Simulation summary

Formula & Space group & Method & Result \\
\hline
CoSeCl & P21/m & r2SCAN+rVV10 & effective mass of electrons in the layer plane 0.67 m_0; electron DOS effective mass 1.5 m_0; 300 K effective density of conduction-band states NC 4.8e+19 cm⁻³; energy offset of the second conduction band from the first 0.00 eV; hole effective mass mp* 3.1 m_0; hole effective mass parallel to the layers 3.4 m_0 \\
C₃H₆CdO₆ & C2/c, monoclinic & r2SCAN+rVV10 & effective mass of electrons in the layer plane 2.0 m_0; electron DOS effective mass 2.2 m_0; 300 K effective density of conduction-band states NC 8.3e+19 cm⁻³; energy offset of the second conduction band from the first 0.00 eV; hole effective mass mp* 3.3 m_0; hole effective mass parallel to the layers 2.2 m_0 \\
GeSbCl & P2/m, monoclinic & r2SCAN+rVV10 & effective mass of electrons in the layer plane 0.21 m_0; electron DOS effective mass 0.37 m_0; 300 K effective density of conduction-band states NC 5.7e+18 cm⁻³; energy offset of the second conduction band from the first 1.38 eV; hole effective mass mp* 0.33 m_0; hole effective mass parallel to the layers 0.23 m_0 \\
Mg₂CrBr₆ & C2/m, monoclinic & r2SCAN+U+rVV10 & effective mass of electrons in the layer plane 12 m_0; electron DOS effective mass 9.1 m_0; 300 K effective density of conduction-band states NC 6.9e+20 cm⁻³; spacing of the two lowest conduction bands in the spin channel of the CBM 1.94 eV; hole effective mass mp* 3.0 m_0; hole effective mass parallel to the layers 2.0 m_0 \\